{"compound": "HfSiC₂", "space_group": "P3m1", "method": "WC", "harmonic mean of the directional hole effective masses [m₀]": 0.836}
{"compound": "InGaScAlO₆", "space_group": "R3", "method": "DFT-PBE", "remark": "doubtful", "harmonic mean of the directional hole effective masses [m₀]": 1.991}
{"compound": "3R-MoS₂", "space_group": "R3m", "system": "2D form, 3 monolayers", "method": "rev-vdW-DF2", "harmonic mean of the directional hole effective masses [m₀]": 0.806}
{"compound": "Sc2O3", "space_group": "Pbcn", "method": "DFT-PBE", "remark": "doubtful", "harmonic mean of the directional hole effective masses [m₀]": 1.385}
{"compound": "cubic perovskite KZnF₃", "method": "DFT-PBEsol", "remark": "doubtful", "harmonic mean of the directional hole effective masses [m₀]": 1.128}
{"compound": "MoO3-II", "space_group": "P21/m", "system": "sheet, 2 layers", "method": "SCAN", "harmonic mean of the directional hole effective masses [m₀]": 1.169}
{"compound": "3R-MoSe₂", "space_group": "R3m", "system": "2D form, 2 monolayers", "method": "optB88-vdW", "harmonic mean of the directional hole effective masses [m₀]": 1.341}
{"compound": "AgBiMo₂O₈", "space_group": "I4̄", "method": "DFT (r2SCAN)", "remark": "doubtful", "harmonic mean of the directional hole effective masses [m₀]": 5.834}
{"compound": "ordered InSe₀.₅S₀.₅", "space_group": "P6₃mc", "method": "PBE+D3", "harmonic mean of the directional hole effective masses [m₀]": 0.191}
{"compound": "Ga₂Al₂GeO₈", "space_group": "C2/m", "method": "DFT-PBE", "harmonic mean of the directional hole effective masses [m₀]": 2.829}
{"compound": "Tl₂InGaSe₄", "space_group": "I4̄2m", "method": "RPBE", "harmonic mean of the directional hole effective masses [m₀]": 0.635}
{"compound": "CdMnBr₃Cl", "system": "2D form", "method": "WC", "remark": "doubtful", "harmonic mean of the directional hole effective masses [m₀]": 1.086}
{"compound": "Sn₂SiGeO₈", "space_group": "Immm", "method": "revPBE", "harmonic mean of the directional hole effective masses [m₀]": 1.411}
{"compound": "Cu₂InGaO₄", "space_group": "P3̄m1", "method": "DFT-PBEsol", "remark": "doubtful", "harmonic mean of the directional hole effective masses [m₀]": 2.904}
{"compound": "Al₄SiO₈", "space_group": "C2/m", "method": "DFT-PBEsol", "harmonic mean of the directional hole effective masses [m₀]": 4.351}
{"compound": "β-GaS", "space_group": "P63/mmc", "system": "sheet, 1 layer", "method": "DFT (LDA)", "remark": "doubtful", "harmonic mean of the directional hole effective masses [m₀]": 4.683}
{"compound": "Zn₂Sc₃GaO₈", "space_group": "R3̄m", "method": "DFT-PBEsol", "harmonic mean of the directional hole effective masses [m₀]": 1.422}
{"compound": "Mo₄Se₃STe₄", "system": "2D form", "method": "DFT-PBEsol", "remark": "doubtful", "harmonic mean of the directional hole effective masses [m₀]": 0.936}
{"compound": "CaPbTe₂", "space_group": "R3̄m", "method": "RPBE", "harmonic mean of the directional hole effective masses [m₀]": 0.251}
{"compound": "Sc3In2Ga3BAl3N12", "space_group": "P3", "method": "DFT (r2SCAN)", "harmonic mean of the directional hole effective masses [m₀]": 0.781, "mixing energy relative to Sc₃Ga₅BAl₃N₁₂ and Sc₃In₅BAl₃N₁₂ in the P31m structure [meV atom⁻¹]": -15.13}
{"compound": "InGa₂Al₂As₅", "space_group": "R3m", "method": "DFT (LDA)", "remark": "doubtful: the gap is so narrow that the bands may be inverted", "harmonic mean of the directional hole effective masses [m₀]": 0.095}
{"compound": "Ga4AlSb5", "space_group": "R3m", "method": "DFT-PBE", "harmonic mean of the directional hole effective masses [m₀]": 0.053}
{"compound": "ordered In₀.₅Ga₀.₅Se", "space_group": "P6₃mc", "method": "PBE+D3(BJ)", "harmonic mean of the directional hole effective masses [m₀]": 0.135}
{"compound": "Bi₂Sb₂SeTe₅", "space_group": "Pm", "system": "2D form, 2 monolayers", "method": "PBE+D3(BJ)", "harmonic mean of the directional hole effective masses [m₀]": 0.258}